First-principles data

Q: What does r2SCAN+rVV10 give for a freestanding ZrO2 membrane with (011) faces and 12 cation layers, derived from the polar oIII polymorph (Pca2_1) (3 adsorbed H2O per face in a 38 Å² cell, negative face given 1 H⁺ taken from the positive face, polar direction c) (remark: not checked against measurements)?
A: The interlayer relaxation between cation layers 7 and 8 relative to the bulk (numbered from the positive polar surface) is -0.2 %, the interlayer relaxation between cation layers 8 and 9 relative to the bulk (numbered from the positive polar surface) is 0.2 %, the interlayer relaxation between cation layers 9 and 10 relative to the bulk (numbered from the positive polar surface) is -0.3 % and the interlayer relaxation between cation layers 10 and 11 relative to the bulk (numbered from the positive polar surface) is 1.4 %.